formula & space group & case & method & defect's donor level, below the conduction-band bottom [eV] & defect's acceptor level, above the valence-band top [eV] & defect's deepest level, from the nearer band edge [eV] \\
\hline
ordered CuIn$_{0.5}$Al$_{0.5}$Se$_{0.5}$S$_{1.5}$ & P1, triclinic & bismuth replacing sulfur (Bi$_{S}$) & r²SCAN, against HSE06's band edges & 1.15 & 1.50 & 0.72 \\